Calculated properties

At the DFT (PBEsol) level, H at an interstitial site in GaInO₄Zn [R3m] (ordered approximant, net defect charge +1 e) (remark: its small supercell probably lowers the symmetry; rough, as an atom is too loosely held to be harmonic) shows a H–O stretching force constant for the nearest O atom of 40.5 eV/Å², a k_stretch(H–O) for the 2nd–3rd closest O atoms to H of -0.6 eV/Å², a radial force constant k_r between H and each of its 2 nearest Zn neighbours of 2.2 eV/Å², a H–Zn bond-stretching force constant k (3rd closest Zn atom) of 2.0 eV/Å², a H–O stretching force constant for the 4th nearest O atom of -0.5 eV/Å² and a H–In stretching force constant for the nearest In atom of 1.7 eV/Å².
According to r2SCAN meta-GGA, an O atom (bonded to 2 Ga and 1 Zn; 2.85 Å from the defect) at interstitial H (charge +1; as a hydroxyl; nearest metals Ga at 2.3 Å, Zn at 2.4 Å, Ga at 3.3 Å, Zn at 3.3 Å and Zn at 3.4 Å) in amorphous In-Ga-Zn-O (In:Ga:Zn = 1:3:2) (remark: not checked against measurements; a learned potential made the glass; without the cell's charged background, about 0.2 eV higher per unit of positive charge; with the core hole its sign may differ) has an O 1s binding energy shift without final-state effects, relative to the O average in the defect-free film of 0.09 eV and an initial-state ΔBE(O 1s) vs. the same atom without the defect of 0.09 eV.
At the r2SCAN+rVV10 level, the Co(CO)₃(NO) adsorption complex on an isolated two-dimensional MoS₂ single layer (non-dissociative adsorption, θ = 0.72 nm⁻²) shows a surface deformation energy of 0.00 eV, a deformation energy of the adsorbate of 0.00 eV, an interaction energy between the deformed adsorbate and the deformed surface of -0.40 eV and a nonlocal vdW term of the adsorption energy of -0.31 eV.
According to rev-vdW-DF2, a single Co adatom on bare θ-TaN(0001), ending in Ta (remark: functionals disagree on its spin) has a d_TS(ad–Ta), shortest, lowest-barrier hop of 2.37 Å, a height above the topmost atom of the clean surface at the saddle point of the lowest-barrier hop of 1.81 Å, a net Bader charge at the saddle point of the lowest-energy hopping path of -0.56 e and a Hirshfeld spin moment (absolute value) of the diffusing adatom at the top of the lowest hopping barrier of 1.25 μ_B.
According to optB88-vdW//rev-vdW-DF2, Ru(chd) adsorbed on Ru(10-11) (chd: 1,3-cyclohexadiene) (remark: the same calculation in rev-vdW-DF2 missed its lab check) has a formation energy E_f with respect to solid ruthenium and gaseous CH₄ and H₂ of 4.79 eV.
According to ωB97M-V/C-PCM//B3LYP-D4, Si–Si bond cleavage by aqueous OH⁻ at the (100)-like Si(OH)₂-Si edge site of the H-terminated Si10 cage cluster (microsolvated by 3 extra waters, 1 mol/L etchant, associative route) (remark: this method missed its lab check; the change with temperature is unreliable) has a log10 of the reaction rate per bond in 1/s from the Eyring equation at 80 °C with 1 M etchant of 4.6.
According to RPBE, a regular silicon-silicon bond close to the Si(001)/nitrided SiO₂ interface (1.2 Å into the Si from interface 1, total charge 0, reaction: Si-Si + H2O → Si-OH + H-Si) (remark: one path at one site in one model; not checked against measurements) has an activation barrier in the forward direction of 1.98 eV, a back-reaction barrier, E_b,rev of 1.28 eV and a total-energy change from initial to final state of 0.70 eV.
According to PBE0-D4//rev-vdW-DF2, gaseous CuC3F5O2 in the saturated vapor over solid Cu4(C3F5O2)4 (C3F5O2 has SMILES O=C([O-])C(F)(F)C(F)(F)F) (crystalline molecular solid, P1̄, 2 formula units per primitive unit cell, crystallographic disorder removed in the model) (remark: the same calculation in rev-vdW-DF2 missed its lab check on differences between like compounds; melting and decomposition are ignored; this method overstates metal-organics' vapor pressures, on average over tenfold; the crystal's bond lengths may be wrong, to judge by measurements; a very soft mode may overstate the entropy and pressure) has a mol. frac. at temp. where VP is 1 Torr of 1.3e-15.